CoNi₂Ga₂Ge [Cmmm] was studied in r²SCAN, where its electrical resistivity of a square nanowire 8 nm wide at room temperature (r2SCAN, with any SOC correction) equals 6.7 uOhm cm, its r2SCAN Drude scattering time τ of electrons at room temperature, including any SOC correction equals 24.0 fs, its phonon-limited resistivity at 77 K from the Ziman formula (r2SCAN, including any spin-orbit correction) equals 1.27 uOhm cm, its Drude plasma frequency from r2SCAN, SOC-corrected where applicable equals 4.78 eV, its (1/ρ)(dρ/dT) of the phonon-limited resistivity at room temperature in r2SCAN with any SOC correction equals 0.368 % per K and its ratio of the largest to the smallest principal resistivity equals 11.28.
Co₂Si₃P [P-4m2] (spin-orbit: if heavy) was studied in r²SCAN, where its electrical resistivity of a square nanowire 8 nm wide at room temperature (r2SCAN, with any SOC correction) equals 31.7 uOhm cm.
Within r²SCAN, Zr₂CCl₂ [P-3m1] (spin-orbit: if heavy) is found to have an electrical resistivity of a square nanowire 8 nm wide at room temperature (r2SCAN, with any SOC correction) of 57.7 uOhm cm.
Within r²SCAN, Zr₂CS MAX phase [P6₃/mmc] is found to have an electrical resistivity of a square nanowire 8 nm wide at room temperature (r2SCAN, with any SOC correction) of 37.5 uOhm cm, a r2SCAN Drude scattering time τ of electrons at room temperature, including any SOC correction of 28.5 fs, a phonon-limited resistivity at 77 K from the Ziman formula (r2SCAN, including any spin-orbit correction) of 1.32 uOhm cm, a Drude plasma frequency from r2SCAN, SOC-corrected where applicable of 3.27 eV, a (1/ρ)(dρ/dT) of the phonon-limited resistivity at room temperature in r2SCAN with any SOC correction of 0.435 % per K and a r2SCAN electrical resistivity anisotropy ratio (max/min, including any SOC correction) of 2.02.
Within r²SCAN, Ni3InGe2 [P6/mmm] (spin-orbit: if heavy) is found to have an electrical resistivity of a square nanowire 8 nm wide at room temperature (r2SCAN, with any SOC correction) of 11.8 uOhm cm.
Within r²SCAN, Ba4Nb3O10 [I4/mmm] is found to have an electrical resistivity of a square nanowire 8 nm wide at room temperature (r2SCAN, with any SOC correction) of 23.0 uOhm cm, a r2SCAN Drude scattering time τ of electrons at room temperature, including any SOC correction of 20.0 fs, a phonon-limited resistivity at 77 K from the Ziman formula (r2SCAN, including any spin-orbit correction) of 1.37 uOhm cm, a Drude plasma frequency from r2SCAN, SOC-corrected where applicable of 3.48 eV, a (1/ρ)(dρ/dT) of the phonon-limited resistivity at room temperature in r2SCAN with any SOC correction of 0.476 % per K and a ratio of the largest to the smallest principal resistivity of 7.90.
Rh₃Zn₂Al [Cmmm] (spin-orbit: if heavy) was studied in r²SCAN, where its electrical resistivity of a square nanowire 8 nm wide at room temperature (r2SCAN, with any SOC correction) equals 14.3 uOhm cm.
Sc₂SeS [P-6m2] (spin-orbit: if heavy) was studied in r²SCAN, where its electrical resistivity of a square nanowire 8 nm wide at room temperature (r2SCAN, with any SOC correction) equals 39.4 uOhm cm.
Within r²SCAN, ScZrPd6 [P63/mmc] is found to have an electrical resistivity of a square nanowire 8 nm wide at room temperature (r2SCAN, with any SOC correction) of 29.8 uOhm cm, a Drude relaxation time at room temperature of 48.5 fs, a phonon-limited resistivity at 77 K from the Ziman formula (r2SCAN, including any spin-orbit correction) of 1.00 uOhm cm, a ħω_p (r²SCAN) of 3.88 eV, a (1/ρ)(dρ/dT) of the phonon-limited resistivity at room temperature in r2SCAN with any SOC correction of 0.363 % per K and a r2SCAN electrical resistivity anisotropy ratio (max/min, including any SOC correction) of 1.35.
Within r²SCAN, YZr2B6 [P6/mmm] (spin-orbit: if heavy) is found to have an electrical resistivity of a square nanowire 8 nm wide at room temperature (r2SCAN, with any SOC correction) of 23.2 uOhm cm.
Within r²SCAN, Rb₄O [Cmmm] (spin-orbit: if heavy) is found to have an electrical resistivity of a square nanowire 8 nm wide at room temperature (r2SCAN, with any SOC correction) of 36.4 uOhm cm.
orthorhombic CrB (spin-orbit: if heavy) was studied in r²SCAN, where its electrical resistivity of a square nanowire 8 nm wide at room temperature (r2SCAN, with any SOC correction) equals 15.4 uOhm cm.